Calculated properties

Formula & Symmetry & System & experimental value & Functional & Remark & Result \\
\hline
D024 ZrPt₃ (0001) surface & - & 6.9 Å film & - & SG4 & - & density of states within about 0.2 eV of the Fermi energy 0.644 states/eV per atom \\
NiRhF₆ & #149 & neutral F vacancy, 24-atom cell & - & LDA+U & - & M_tot per cell 7.991 μ_B; largest local spin magnetic moment μ_spin 1.743 μ_B \\
TiCoSi (010) surface & #11 & 3.6 Å film & - & r2SCAN meta-GGA & doubtful & magnetic moment per atom 0.21 μB per atom \\
HfMoN2 & Pnma & (010) surface, 7.5 Å film & - & r2SCAN+SOC & - & electron work function 3.97 eV \\
Ni3GeSi & P-6m2 & (11-20) surface, 7.6 Å film & - & r2SCAN+rVV10 & - & electron work function 5.00 eV \\
Y₂Pt₆Al & #12 & - & - & DFT (PBEsol) & - & density of states within about 0.2 eV of the Fermi energy 0.442 states/eV per atom; Hill shear modulus 61.93 GPa; Hill-averaged Young's modulus 166.3 GPa; ν_VRH 0.343; isotropic aggregate VP 4.240 km/s; shear sound speed (polycrystalline) 2.074 km/s \\
Fr₃Ag₃Sb₂ & #166 & - & - & r2SCAN meta-GGA & - & bulk modulus B0 17 GPa \\
Ru₂CoNi₂Al₃ & #160 & neutral Ru vacancy (8-fold site), 32-atom cell & - & HSE06 hybrid DFT & - & density of states within about 0.4 eV of the Fermi energy 0.225 states/eV per atom; spin polarisation in the vicinity of the Fermi level -1.80 %; M_tot per cell 11.02 μ_B; largest local spin magnetic moment μ_spin 2.297 μ_B \\
Co4NiCu & R3 & - & - & PBEsol+DMFT & - & long-time d-shell moment in the paramagnet (maximum over sites) 1.034 μ_B; max. d-shell μ_inst 1.666 μ_B \\
InGaSTe & Pm & neutral In vacancy (next to 1 In and 3 Te), 32-atom cell & - & DFT (PBEsol) & - & mean radial shift ⟨Δr⟩ of the defect's first neighbours (negative if inward) -0.154 angstrom; largest displacement magnitude among host-lattice atoms 0.494 angstrom \\
Pd₅SnTe₂ & - & neutral Pd antisite on the Sn site in a sheet, 32-atom cell, from the pure elements & - & r2SCAN+D3(BJ) & doubtful & E_form 2.25 eV \\
Cu₂SnTe₃ & #8 & Bi on the Cu site, 1 in 10 & - & r2SCAN meta-GGA & - & cell parameter a 7.701 angstrom; unit-cell edge length b 13.06 angstrom; unit cell dimension c 4.423 angstrom; average distance from the dopant site to its 4 nearest neighbors 3.041 angstrom; volumetric strain based on volume per atom 4.573 % \\
Ni₂AgIn₂ & - & (0001)-oriented film, about 10 Å thick (on the ordered crystal's own axes) & - & DFT (PBEsol) & - & cell parameter a 4.300 angstrom; avg. NN distance rNN 2.560 angstrom; vertical distance between the top and bottom atoms 8.924 angstrom \\
Ga4BAs5 & R3m & - & - & HISS & - & calculated largest Eg near the Fermi energy 0.962 eV; calculated ε(lowest unoccupied) − ε(highest occupied) 0.962 eV \\
Cu₇Al₃ (110) surface & #12 & 3.6 Å film & - & PET-OMat-S (machine-learned potential) & doubtful: the cells may differ in a second way, such as a distortion that only some of them made, so their differences needn't come from the stated change & surface energy 1.47 J m-2 \\
Nb₂GaC MAX phase & - & Si on the Ga site, 1 in 8 & - & DFT-LDA & doubtful: it includes the strain energy of another functional's geometry & substitutional energy -0.06 eV \\
Ti₄TaV₃Si₈ & #25 & neutral Ti vacancy (site 3 of 4), 32-atom cell, from the pure elements & - & rev-vdW-DF2 & doubtful: it includes the strain energy of another functional's geometry & E_form 1.87 eV \\
Nb3Mo3PtAl & R3 & Pb substituting for Al, 1 in 4 & - & DFT (PBEsol) & - & density of states within about 0.4 eV of the Fermi energy 1.028 states/eV per atom \\
ilmenite-type ZnTiO3 & R-3 & - & band gap = 3.1 eV & r2SCAN meta-GGA & - & calculated largest Eg near the Fermi energy 3.482 eV; calculated ε(lowest unoccupied) − ε(highest occupied) 3.482 eV \\
Y₂Sc₃In₂N₇ & #160 & As on the N site (site 3 of 7), 1 in 21 & - & optB86b-vdW & doubtful: it includes the strain energy of another functional's geometry & substitutional energy 3.70 eV \\
TiInAl2N4 & Pm & - & - & PBEsol+DMFT & - & long-time d-shell moment in the paramagnet (maximum over sites) 0.294 μ_B; max. d-shell μ_inst 1.381 μ_B; quasiparticle mass renormalization 1.272 \\
LaAgW₂O₈ & #82 & - & - & r2SCAN meta-GGA & - & cell volume per atom 14.0 Å^3/atom \\
PtPd₅Ag₄ (110) surface & #123 & 3.9 Å film & - & DFT (PBEsol) & doubtful & density of states within about 0.2 eV of the Fermi energy 1.166 states/eV per atom \\
Ga₃Al₄N₇ & #8 & - & - & HSE06 hybrid DFT & - & calculated largest Eg near the Fermi energy 4.263 eV; calculated ε(lowest unoccupied) − ε(highest occupied) 4.263 eV \\